First-principles data

At the DFT (r2SCAN) level, an O atom (bonded to 1 In, 1 Ga and 1 Zn at 1.84 to 2.08 Å) in amorphous oxide with a metal composition of In:Ga:Zn = 1:4:1 (pristine structure from quench run 3) (remark: such values missed their lab check; a learned potential made the glass) shows a quadrupole coupling C_Q of ¹⁷O of 4.62 MHz and a field-gradient asymmetry η of 0.80. According to LAK on r2SCAN geometries, an O atom (bonded to 3 In and 1 Ga; 2.88 Å from the defect) at interstitial H (charge +1; as a hydroxyl; nearest metals Ga at 2.4 Å, In at 2.6 Å, In at 2.7 Å, In at 2.8 Å and In at 3.1 Å) in amorphous oxide of In and Ga in the atomic ratio 3:1 (remark: such values missed their lab check; a learned potential made the glass; the sign means little, as η is near 1) has a quadrupole coupling C_Q of ¹⁷O of -2.29 MHz. At the DFT (r2SCAN) level, an O atom (bonded to 1 In and 2 Ga; 3.22 Å from the defect) at an O vacancy holding two H (charge +2; as one H on metal and a hydroxyl; the missing O was bonded to 1 In and 2 Ga; nearest metals Ga at 1.8 Å, Ga at 1.9 Å, In at 2.5 Å, Ga at 3.2 Å and Ga at 3.6 Å) in amorphous oxide of In and Ga in the atomic ratio 1:5 (remark: such values missed their lab check; a learned potential made the glass) shows a quadrupole coupling C_Q of ¹⁷O of 4.98 MHz and a field-gradient asymmetry η of 0.13. According to HSE06 on r2SCAN geometries, an O atom (bonded to 3 In and 1 Ga; 2.99 Å from the defect) at an O vacancy holding one H (charge +1; as H on metal; the missing O was bonded to 2 In and 2 Ga; nearest metals Ga at 2.0 Å, In at 2.0 Å, In at 2.2 Å, Ga at 2.5 Å and Ga at 3.7 Å) in amorphous oxide of In and Ga in the atomic ratio 2:1 (remark: such values missed their lab check; a learned potential made the glass) has a quadrupole coupling C_Q of ¹⁷O of 1.99 MHz. At the LAK on r2SCAN geometries level, an O atom (bonded to 3 In and 1 Zn; 3.89 Å from the defect) at an O vacancy with one H 2.7 Å away (charge -1; as H on metal; the missing O was bonded to 1 In and 3 Zn; the metals nearest to the vacant site are Zn at 1.6 Å, Zn at 1.8 Å, In at 2.0 Å, Zn at 2.2 Å and Zn at 3.1 Å) in amorphous oxide with a metal composition of In:Ga:Zn = 5:1:6 (remark: such values missed their lab check; a learned potential made the glass; it may ionize in a larger cell; metals trap two of the electrons, and in HSE06 such forms are almost never as stable as charge +1) shows a quadrupole coupling C_Q of ¹⁷O of -1.66 MHz. According to DFT (r2SCAN), an O atom (bonded to 2 In and 2 Zn; 3.50 Å from the defect) at an O vacancy (charge +2; the missing O was bonded to 1 Ga and 3 Zn; nearest metals Zn at 1.7 Å, Zn at 2.4 Å, Ga at 2.4 Å, Zn at 3.0 Å and Ga at 3.3 Å) in amorphous oxide with a metal composition of In:Ga:Zn = 1:1:2 (remark: such values missed their lab check; a learned potential made the glass; includes a lasting rearrangement of the glass) has a quadrupole coupling C_Q of ¹⁷O of -2.34 MHz and a field-gradient asymmetry η of 0.23. According to LAK on r2SCAN geometries, an O atom (bonded to 2 Ga and 1 Zn; 3.36 Å from the defect) at an O vacancy (charge +2; the missing O was bonded to 1 In, 1 Ga and 1 Zn; nearest metals Zn at 2.5 Å, In at 2.8 Å, Ga at 2.9 Å, Ga at 3.2 Å and Zn at 3.3 Å) in amorphous oxide with a metal composition of In:Ga:Zn = 1:2:1 (remark: such values missed their lab check; a learned potential made the glass) has a quadrupole coupling C_Q of ¹⁷O of 4.08 MHz. According to HSE06 on r2SCAN geometries, an O atom (bonded to 3 In and 1 Ga; 3.19 Å from the defect) at an O vacancy holding one H (charge -1; as H on metal; the missing O was bonded to 1 In, 1 Ga and 1 Zn; nearest metals Zn at 1.9 Å, Ga at 1.9 Å, In at 2.2 Å, Ga at 3.2 Å and In at 3.7 Å) in amorphous oxide with a metal composition of In:Ga:Zn = 3:2:1 (remark: such values missed their lab check; a learned potential made the glass; metals trap two of the electrons, and in HSE06 such forms are almost never as stable as charge +1; the sign means little, as η is near 1) has a quadrupole coupling C_Q of ¹⁷O of -3.17 MHz. At the HSE06 on r2SCAN geometries level, an O atom (bonded to 3 In and 1 Ga; 3.74 Å from the defect) at interstitial H (charge -1; as H on metal; nearest metals Ga at 1.5 Å, Ga at 1.9 Å, Ga at 2.8 Å, In at 3.0 Å and Ga at 3.1 Å) in amorphous oxide of In and Ga in the atomic ratio 1:2 (remark: such values missed their lab check; a learned potential made the glass; usually not the lowest form at this charge) shows a quadrupole coupling C_Q of ¹⁷O of 1.42 MHz. According to DFT (r2SCAN), an O atom (bonded to 2 In and 2 Ga; 2.99 Å from the defect) at an O vacancy with one H 3.0 Å away (charge +1; as H on metal; the missing O was bonded to 2 In and 2 Ga; the metals nearest to the vacant site are In at 2.2 Å, Ga at 2.4 Å, Ga at 2.4 Å, In at 2.8 Å and Ga at 3.4 Å) in amorphous oxide of In and Ga in the atomic ratio 1:1 (remark: such values missed their lab check; a learned potential made the glass) has a quadrupole coupling C_Q of ¹⁷O of 3.76 MHz and a field-gradient asymmetry η of 0.25. At the HSE06 on r2SCAN geometries level, an O atom (bonded to 2 Ga and 1 Zn at 1.85 to 1.89 Å) in amorphous oxide of Ga and Zn in the atomic ratio 5:1 (pristine structure from quench run 8) (remark: such values missed their lab check; a learned potential made the glass) shows a quadrupole coupling C_Q of ¹⁷O of 6.37 MHz. According to HSE06 on r2SCAN geometries, an O atom (neighbours Zn at 1.95 Å (which has 4 O), Zn at 2.04 Å (3 O), Zn at 2.05 Å (4 O), In at 2.14 Å (5 O); 2.53 Å from the defect) at an O vacancy holding one H (charge +1; as H on metal; the missing O was bonded to 1 In and 3 Zn; nearest metals Zn at 1.8 Å, Zn at 1.8 Å, Zn at 2.0 Å, In at 2.4 Å and Ga at 3.6 Å) in amorphous In-Ga-Zn oxide (In:Ga:Zn = 1:1:4) (remark: such values missed their lab check; a learned potential made the glass) has a quadrupole coupling C_Q of ¹⁷O of -2.33 MHz and a field-gradient asymmetry η of 0.79. At the HSE06 on r2SCAN geometries level, an O atom (bonded to 2 Ga and 2 Zn at 1.84 to 2.16 Å) in amorphous oxide with a metal composition of In:Ga:Zn = 1:3:2 (pristine structure from quench run 6) (remark: such values missed their lab check; a learned potential made the glass) shows a quadrupole coupling C_Q of ¹⁷O of -2.90 MHz. At the HSE06 on r2SCAN geometries level, an O atom (bonded to 4 In; 3.39 Å from the defect) at an O vacancy holding one H (charge +1; as H on metal; the missing O was bonded to 3 In; nearest metals In at 2.1 Å, In at 2.2 Å, In at 2.3 Å, In at 3.1 Å and In at 3.2 Å) in amorphous form of In2O3 (remark: such values missed their lab check; a learned potential made the glass) shows a quadrupole coupling C_Q of ¹⁷O of 1.72 MHz. At the DFT (r2SCAN) level, an O atom (bonded to 3 In and 1 Ga at 1.98 to 2.47 Å) in amorphous In-Ga-Zn oxide (In:Ga:Zn = 3:1:1) (defect-free, quenched sample 7) (remark: such values missed their lab check; a learned potential made the glass; the sign means little, as η is near 1) shows a quadrupole coupling C_Q of ¹⁷O of 2.07 MHz and a field-gradient asymmetry η of 0.98. At the LAK on r2SCAN geometries level, an O atom (bonded to 2 Ga and 1 Zn; 3.93 Å from the defect) at an O vacancy (charge +2; the missing O was bonded to 1 Ga and 2 Zn; nearest metals Zn at 2.3 Å, Zn at 2.4 Å, Ga at 2.5 Å, Zn at 2.9 Å and Ga at 3.0 Å) in amorphous In-Ga-Zn oxide (In:Ga:Zn = 1:3:6) (remark: such values missed their lab check; a learned potential made the glass) shows a quadrupole coupling C_Q of ¹⁷O of 4.30 MHz.